Simulation summary

a-SiO2 with a surface OH coverage of 4.1 per nm², (cyclopentadienyl)tris(dimethylamido)hafnium adsorbed on a full inhibitor layer of pivalic acid (bound by tBuCOOH + OH* → C5H9O2* + H2O; 2.8 per nm²), less one molecule per cell,, 1.45 nm² cell by transition-state theory on ωB97M-V//r2SCAN+rVV10 (remark: not checked against measurements; one patch of a glass that a learned potential made; the slab has a lower form; with estimated vibrations) => Arrhenius activation energy of molecular desorption at 250 °C 1.03 eV, log10 of the rate constant for non-dissociative desorption in s⁻¹ at 150 °C 6.8, log10 of the rate constant for non-dissociative desorption in s⁻¹ at 250 °C 9.1, log10 of the rate constant for non-dissociative desorption in s⁻¹ at 350 °C 10.7